Calculated properties

DFT (r2SCAN) gives 2H-AlP a shear modulus (Hill average) of 50.62 GPa, a Young's modulus (Hill average) of 128.1 GPa, an energy relative to the zinc blende structure of 4.88 meV/atom, a Poisson's ratio (Hill average) of 0.265 and a Vickers hardness (empirical estimate) of 7.643 GPa. When AlP (F-43m) is measured, the microindentation hardness is 5.5 GPa.

PET-MAD-S 1.6+D3(BJ) (machine-learned potential) predicts that trigonal Al3AsSb2 (P3m1) has a shear modulus (Hill average) of 30.68 GPa, a Young's modulus (Hill average) of 77.94 GPa, an elastic constant C11 of 100.5 GPa, an elastic constant C12 of 36.41 GPa, an elastic constant C13 of 29.97 GPa and an elastic constant C33 of 115.8 GPa.

PET-OMat-S (machine-learned potential) gives Co6AgNi (P-6m2) a shear modulus (Hill average) of 73.34 GPa, a Young's modulus (Hill average) of 192.3 GPa, an elastic constant C11 of 262.0 GPa, an elastic constant C12 of 131.9 GPa, an elastic constant C13 of 103.2 GPa and an elastic constant C33 of 329.9 GPa.

MACE-MPA-0 (machine-learned potential) predicts that rhombohedral BiLiO3 (R-3c) has a shear modulus (Hill average) of 50.53 GPa, a Young's modulus (Hill average) of 130.6 GPa, an elastic constant C11 of 180.1 GPa, an elastic constant C12 of 76.59 GPa, an elastic constant C13 of 70.44 GPa and an elastic constant C33 of 153.0 GPa.

PET-OMat-S (machine-learned potential) predicts that monoclinic V3HfSi4 (Pm) has a shear modulus (Hill average) of 89.51 GPa and a Young's modulus (Hill average) of 227.5 GPa.

MACE-MPA-0+D3(BJ) (machine-learned potential) predicts that trigonal ordered InSe0.75S0.25 (P3m1) has a shear modulus (Hill average) of 16.11 GPa, a Young's modulus (Hill average) of 40.77 GPa, an elastic constant C11 of 70.04 GPa, an elastic constant C12 of 26.55 GPa, an elastic constant C13 of 10.31 GPa and an elastic constant C33 of 41.28 GPa.

GFN1-xTB (tight binding) predicts that Cu (Fm-3m) has a shear modulus (Hill average) of 18.26 GPa, a Young's modulus (Hill average) of 50.51 GPa, an elastic constant C11 of 86.93 GPa, an elastic constant C12 of 64.78 GPa, an elastic constant C44 of 25.51 GPa and a Poisson's ratio (Hill average) of 0.383. Experiment gives it a shear modulus of 46 GPa (298 K, annealed), a Young's modulus of 130 GPa (fcc, 298 K), a C11 of 169 GPa (cubic, single crystal, 298 K, adiabatic), a C12 of 121 GPa (fcc, single crystal), a C44 of 75.4 GPa (single crystal, 298 K, adiabatic) and a Poisson's ratio of 0.343 (rolled).

PET-MAD-S 1.6 (machine-learned potential) gives orthorhombic TaCu (Cmcm) (remark: doubtful: it relaxed to a cell whose proportions differ from the given one's by over 8%) a shear modulus (Hill average) of 54.82 GPa, a Young's modulus (Hill average) of 149.0 GPa, a Poisson's ratio (Hill average) of 0.359, a longitudinal speed of sound in a polycrystal of 4.278 km/s, a transverse speed of sound in a polycrystal of 2.008 km/s and an elastic Debye temperature of 273.3 K.

DFT (r2SCAN) predicts that rock-salt InN (Fm-3m) (at p = 3 GPa) has a shear modulus (Hill average) of 115.8 GPa, a Young's modulus (Hill average) of 291.3 GPa and an enthalpy relative to the wurtzite structure of 114.3 meV/atom.

PET-MAD-S 1.6 (machine-learned potential) gives trigonal HfSrBr2 (P-3m1) a shear modulus (Hill average) of 28.76 GPa, a Young's modulus (Hill average) of 68.14 GPa, an elastic constant C11 of 97.19 GPa, an elastic constant C12 of 32.29 GPa, an elastic constant C13 of 7.97 GPa and an elastic constant C33 of 54.83 GPa.

PET-OMat-S (machine-learned potential) predicts that trigonal Zn5HgSe2Te4 (P3m1) has a shear modulus (Hill average) of 20.05 GPa, a Young's modulus (Hill average) of 52.15 GPa, an elastic constant C11 of 71.42 GPa, an elastic constant C12 of 33.45 GPa, an elastic constant C13 of 23.87 GPa and an elastic constant C33 of 87.41 GPa.

PET-OMAD-S (machine-learned potential) predicts that tetragonal ZnSn4Te5 (I4/mmm) has a shear modulus (Hill average) of 20.84 GPa, a Young's modulus (Hill average) of 54.13 GPa, an elastic constant C11 of 70.00 GPa, an elastic constant C12 of 47.74 GPa, an elastic constant C13 of 13.16 GPa and an elastic constant C33 of 115.0 GPa.

SevenNet-l3i5+D3(BJ) (machine-learned potential) predicts that monoclinic VScCl8 (P2) has a shear modulus (Hill average) of 5.17 GPa and a Young's modulus (Hill average) of 13.48 GPa.

PET-OMat-S (machine-learned potential) predicts that trigonal ordered Hg0.5Zn0.5S (P3m1) has a shear modulus (Hill average) of 22.87 GPa, a Young's modulus (Hill average) of 60.55 GPa, an elastic constant C11 of 83.62 GPa, an elastic constant C12 of 42.68 GPa, an elastic constant C13 of 38.28 GPa and an elastic constant C33 of 112.4 GPa.

DFT (PBEsol) predicts that cubic AgAu3 (Pm-3m) (at the lattice parameters of Au3Zn) has a shear modulus (Hill average) of 37.66 GPa, a Young's modulus (Hill average) of 106.2 GPa, an elastic constant C11 of 225.1 GPa, an elastic constant C12 of 183.2 GPa, an elastic constant C44 of 55.78 GPa and a Poisson's ratio (Hill average) of 0.410.

MACE-MPA-0+D3(BJ) (machine-learned potential) predicts that rhombohedral AlYO3 (R32) has a shear modulus (Hill average) of 78.50 GPa, a Young's modulus (Hill average) of 205.8 GPa, an elastic constant C11 of 317.8 GPa, an elastic constant C12 of 145.2 GPa, an elastic constant C13 of 122.2 GPa and an elastic constant C33 of 238.1 GPa.

PET-OMat-S (machine-learned potential) predicts that tetragonal BeLiP (P4/nmm) has a shear modulus (Hill average) of 45.62 GPa, a Young's modulus (Hill average) of 108.8 GPa, an elastic constant C11 of 165.1 GPa, an elastic constant C12 of 2.85 GPa, an elastic constant C13 of 20.74 GPa and an elastic constant C33 of 114.8 GPa.

SevenNet-0 (machine-learned potential) predicts that orthorhombic Re2W2ZrHf (Imm2) has a shear modulus (Hill average) of 31.15 GPa and a Young's modulus (Hill average) of 89.27 GPa.

EAM (force field) gives tetragonal PtCo3Fe4 (P4/mmm) (remark: doubtful: it relaxed to a cell whose proportions differ from the given one's by over 8%) a shear modulus (Hill average) of 74.88 GPa, a Young's modulus (Hill average) of 200.6 GPa, an elastic constant C11 of 256.5 GPa, an elastic constant C12 of 192.2 GPa, an elastic constant C13 of 183.8 GPa and an elastic constant C33 of 242.3 GPa.

MACE-MPA-0 (machine-learned potential) predicts that tetragonal TaErO4 (I-4m2) has a shear modulus (Hill average) of 49.20 GPa, a Young's modulus (Hill average) of 134.4 GPa, an elastic constant C11 of 310.4 GPa, an elastic constant C12 of 97.29 GPa, an elastic constant C13 of 124.2 GPa and an elastic constant C33 of 210.3 GPa.

PET-OMAD-S (machine-learned potential) predicts that monoclinic AlGa2In3P6 (Cm) has a shear modulus (Hill average) of 34.92 GPa and a Young's modulus (Hill average) of 90.02 GPa.

SevenNet-l3i5+D3(BJ) (machine-learned potential) gives wurtzite ZnO (P63mc) a shear modulus (Hill average) of 37.18 GPa, a Young's modulus (Hill average) of 102.3 GPa, an energy relative to the P42/mnm structure of -35.59 meV/atom, a Poisson's ratio (Hill average) of 0.376, a longitudinal speed of sound in a polycrystal of 5.805 km/s and a transverse speed of sound in a polycrystal of 2.586 km/s. Experiment gives ZnO (P63mc) a shear modulus of 45.6 GPa (ceramic, pore-free), a Young's modulus of 122 GPa (hexagonal, polycrystal, 293 K), a Poisson's ratio of 0.35 (wurtzite, Voigt average from measured single-crystal stiffnesses), a longitudinal speed of sound of 6400 m/s, or 6.4 km/s (hexagonal, point group 6mm, single crystal, extensional mode) and a transverse speed of sound of 2.945 km/s (300 K).

MACE-MPA-0 (machine-learned potential) predicts that Ba3NP (Pm-3m) has a shear modulus (Hill average) of 20.40 GPa, a Young's modulus (Hill average) of 51.74 GPa, an elastic constant C11 of 72.57 GPa, an elastic constant C12 of 19.43 GPa, an elastic constant C44 of 17.09 GPa and a Poisson's ratio (Hill average) of 0.268.

DFT (LDA) predicts that hexagonal Ca3Ag3PBi2 (P-6) (remark: doubtful) has a shear modulus (Hill average) of 32.76 GPa, a Young's modulus (Hill average) of 84.54 GPa, an elastic constant C11 of 103.0 GPa, an elastic constant C12 of 42.96 GPa, an elastic constant C13 of 50.51 GPa and an elastic constant C33 of 112.3 GPa.

DFT (PBEsol) predicts that hexagonal ScLiS2 (P-6m2) has a shear modulus (Hill average) of 17.52 GPa and a Young's modulus (Hill average) of 48.19 GPa.

MACE-MPA-0 (machine-learned potential) gives tetragonal Ru2MoTi (P4/mmm) a shear modulus (Hill average) of 105.0 GPa, a Young's modulus (Hill average) of 277.7 GPa, an elastic constant C11 of 395.4 GPa, an elastic constant C12 of 146.0 GPa, an elastic constant C13 of 211.0 GPa and an elastic constant C33 of 438.1 GPa.

SevenNet-l3i5 (machine-learned potential) predicts that monoclinic Zn3CuO4 (C2/m) has a shear modulus (Hill average) of 49.80 GPa, a Young's modulus (Hill average) of 132.1 GPa, a Poisson's ratio (Hill average) of 0.326, a longitudinal speed of sound in a polycrystal of 5.434 km/s, a transverse speed of sound in a polycrystal of 2.761 km/s and an elastic Debye temperature of 423.6 K.

DFT (PBEsol) predicts that BaPbSn2O6 (Pmm2) has a shear modulus (Hill average) of 82.57 GPa, a Young's modulus (Hill average) of 207.0 GPa, a Poisson's ratio (Hill average) of 0.253, a longitudinal speed of sound in a polycrystal of 5.569 km/s and a transverse speed of sound in a polycrystal of 3.200 km/s.

SevenNet-0 (machine-learned potential) gives rhombohedral ordered Sn0.5Ge0.5C4 (R3m) a shear modulus (Hill average) of 148.2 GPa, a Young's modulus (Hill average) of 374.8 GPa, an elastic constant C11 of 526.9 GPa, an elastic constant C12 of 87.23 GPa, an elastic constant C13 of 144.7 GPa and an elastic constant C33 of 591.9 GPa.

PET-OMAD-S (machine-learned potential) predicts that orthorhombic PbCu2SrSe4 (Ama2) has a shear modulus (Hill average) of 17.65 GPa and a Young's modulus (Hill average) of 45.96 GPa.

PET-MAD-S 1.6 (machine-learned potential) gives trigonal Al3Ga3N5P (P3m1) a shear modulus (Hill average) of 84.80 GPa, a Young's modulus (Hill average) of 217.1 GPa, an elastic constant C11 of 273.7 GPa, an elastic constant C12 of 112.3 GPa, an elastic constant C13 of 92.31 GPa and an elastic constant C33 of 344.3 GPa.

MACE-MPA-0 (machine-learned potential) gives hexagonal LaScIn2O6 (P-6m2) a shear modulus (Hill average) of 16.85 GPa, a Young's modulus (Hill average) of 48.32 GPa, an elastic constant C11 of 176.8 GPa, an elastic constant C12 of 170.4 GPa, an elastic constant C13 of 65.15 GPa and an elastic constant C33 of 173.3 GPa.